{"formula": "CrNb2CN2", "sg": "P-3m1, #164", "xc": "r²SCAN", "density of states within about 0.2 eV of the Fermi level [states/eV per atom]": 0.273, "spin polarisation near the Fermi level [%]": -4.40, "largest spin moment on one atom [μB]": 2.833}
{"formula": "Sc3Pd2Hg", "sg": "P4/mmm, #123", "xc": "GGA-PBEsol", "density of states within about 0.2 eV of the Fermi level [states/eV per atom]": 0.756, "shear modulus (Hill average) [GPa]": 38.90, "Young's modulus (Hill average) [GPa]": 104.1, "elastic constant C11 [GPa]": 146.0, "elastic constant C12 [GPa]": 79.87, "elastic constant C13 [GPa]": 93.70}
{"formula": "Zr5Al2C2N", "sg": "R-3m, #166", "xc": "OFR2", "density of states within about 0.2 eV of the Fermi level [states/eV per atom]": 0.338}
{"formula": "LaLiCu2Ni2", "sg": "P-3m1", "xc": "GGA-PBEsol", "density of states within about 0.2 eV of the Fermi level [states/eV per atom]": 0.522}
{"formula": "YCuGa", "sg": "C2/m, #12", "xc": "PBEsol+SOC", "density of states within about 0.2 eV of the Fermi level [states/eV per atom]": 0.532}
{"formula": "Sc4Ag2MgAl", "sg": "R-3m, #166", "case": "uniaxial strain ε = +2.25% along [11-20]", "xc": "GGA-PBEsol", "density of states within about 0.2 eV of the Fermi level [states/eV per atom]": 1.073, "energy relative to the unstrained cell [meV/atom]": 2.645, "uniaxial stress, positive in tension [GPa]": 1.948}
{"formula": "Mn5Fe2Co3", "sg": "P4/mmm, #123", "case": "+2% isotropic strain within the (100) plane", "xc": "SOGGA", "remark": "doubtful: the average over energy may be far from the value at the Fermi level itself, and can even change the other way", "density of states within about 0.2 eV of the Fermi level [states/eV per atom]": 0.974}
{"formula": "Pd5Sn2", "sg": "P4/mmm", "xc": "optB86b-vdW", "density of states within about 0.2 eV of the Fermi level [states/eV per atom]": 0.190}
{"formula": "Mn3Fe3Pt2Ni2", "sg": "P4mm", "xc": "TM", "density of states within about 0.2 eV of the Fermi level [states/eV per atom]": 0.644, "spin polarisation near the Fermi level [%]": -4.68, "largest spin moment on one atom [μB]": 3.595}
{"formula": "CoTi2S4", "sg": "C2/m, #12", "case": "at 2 gigapascals", "xc": "MS-PBEl", "density of states within about 0.2 eV of the Fermi level [states/eV per atom]": 0.573}
{"formula": "La2Ir3InSi4", "sg": "P-4m2", "case": "at 1.5 GPa", "xc": "LAK", "remark": "doubtful", "density of states within about 0.2 eV of the Fermi level [states/eV per atom]": 0.544}
{"formula": "1T-TiSe2", "sg": "P-3m1", "xc": "LDA+SOC", "density of states within about 0.2 eV of the Fermi level [states/eV per atom]": 0.345, "mean Fermi velocity [10⁵ m/s]": 3.534}
{"formula": "RhPt2NiAl4", "sg": "Cmmm, #65", "xc": "GGA-PBEsol", "density of states within about 0.2 eV of the Fermi level [states/eV per atom]": 0.388}
{"formula": "MnFe2Ni", "sg": "P4/mmm, #123", "case": "+0.8% isotropic strain within the (001) plane", "xc": "GGA-PBEsol", "remark": "doubtful", "density of states within about 0.2 eV of the Fermi level [states/eV per atom]": 1.054, "mean Fermi velocity [10⁵ m/s]": 3.076, "spin polarisation near the Fermi level [%]": 11.38, "largest spin moment on one atom [μB]": 1.874, "energy relative to the unstrained cell [meV/atom]": 1.284, "mean in-plane stress, positive in tension [GPa]": 2.215}
{"formula": "LaNiBi", "sg": "P63/mmc, #194", "xc": "HSE", "density of states within about 0.2 eV of the Fermi level [states/eV per atom]": 0.271}
{"formula": "TaRhAl5", "sg": "P4/mmm, #123", "xc": "rSCAN", "density of states within about 0.2 eV of the Fermi level [states/eV per atom]": 0.419}
{"formula": "Cs2MoCl4IBr", "sg": "I4mm", "xc": "vdW-DF-C09", "density of states within about 0.2 eV of the Fermi level [states/eV per atom]": 0.721, "spin polarisation near the Fermi level [%]": 100, "largest spin moment on one atom [μB]": 1.614}
{"formula": "CuMoSe3Te", "sg": "Pm, #6", "xc": "DFT-LDA", "density of states within about 0.2 eV of the Fermi level [states/eV per atom]": 0.625}
{"formula": "Li7Cu", "sg": "Cmmm, #65", "case": "strained +1.5% in shear between [010] and [100]", "xc": "DFT-LDA", "density of states within about 0.2 eV of the Fermi level [states/eV per atom]": 0.394, "energy relative to the unstrained cell [meV/atom]": 0.198, "shear stress [GPa]": 0.276}
{"formula": "Ni2PdCuIn2", "sg": "P-6m2, #187", "xc": "TM", "density of states within about 0.2 eV of the Fermi level [states/eV per atom]": 0.492}
{"formula": "Re3S4Se2", "sg": "P3m1, #156", "xc": "LAK", "density of states within about 0.2 eV of the Fermi level [states/eV per atom]": 0.896}
{"formula": "EuCuSBr", "sg": "P4/nmm, #129", "xc": "GGA-PBEsol", "density of states within about 0.2 eV of the Fermi level [states/eV per atom]": 2.409, "spin polarisation near the Fermi level [%]": 98.29, "largest spin moment on one atom [μB]": 6.578}
{"formula": "AgCu7", "sg": "Fm-3m, #225", "xc": "WC", "density of states within about 0.2 eV of the Fermi level [states/eV per atom]": 0.304, "shear modulus (Hill average) [GPa]": 55.15, "Young's modulus (Hill average) [GPa]": 148.2, "elastic constant C11 [GPa]": 190.6, "elastic constant C12 [GPa]": 141.5, "elastic constant C44 [GPa]": 93.97}
{"formula": "Mo3Sb", "sg": "Pm-3n, #223", "case": "+1% isotropic strain within the (001) plane", "xc": "r²SCAN", "density of states within about 0.2 eV of the Fermi level [states/eV per atom]": 0.671, "energy relative to the unstrained cell [meV/atom]": 4.386, "mean in-plane stress, positive in tension [GPa]": 4.358}
{"formula": "Ta3B2", "sg": "P4/mbm, #127", "xc": "r²SCAN", "density of states within about 0.2 eV of the Fermi level [states/eV per atom]": 0.238}
{"formula": "Al3Cu4", "sg": "I4/mmm, #139", "xc": "SCAN", "density of states within about 0.2 eV of the Fermi level [states/eV per atom]": 0.183}
{"formula": "AlB2-type HfB2", "sg": "P6/mmm, #191", "xc": "WC", "density of states within about 0.2 eV of the Fermi level [states/eV per atom]": 0.104}
{"formula": "Co3Ni", "sg": "P-6m2", "case": "at 16 GPa", "xc": "WC", "density of states within about 0.2 eV of the Fermi level [states/eV per atom]": 0.922, "mean Fermi velocity [10⁵ m/s]": 3.118, "spin polarisation near the Fermi level [%]": -63.80, "largest spin moment on one atom [μB]": 1.595, "orbital moment of the most magnetic element [μB]": 0.070}
{"formula": "Pt3Cu3Al2", "sg": "Pmmm", "xc": "HSE", "density of states within about 0.2 eV of the Fermi level [states/eV per atom]": 0.183}
{"formula": "1T-TaTe2", "sg": "P-3m1", "xc": "optB88-vdW", "density of states within about 0.2 eV of the Fermi level [states/eV per atom]": 0.642, "mean Fermi velocity [10⁵ m/s]": 4.730}
{"formula": "Au2HgSnS2Te2", "sg": "Fmm2", "xc": "GGA-PBEsol", "density of states within about 0.2 eV of the Fermi level [states/eV per atom]": 0.172}
{"formula": "La5Cu4Al", "sg": "P4/mmm, #123", "xc": "OFR2", "remark": "doubtful", "density of states within about 0.2 eV of the Fermi level [states/eV per atom]": 0.772}